Cu7Zn (P2/m), uniaxial strain ∥ [100]: -2%
functional: GGA-PBEsol
distance from Zn to its farthest first-shell neighbor: 2.575 angstrom
mean ε_trans: 0.741 %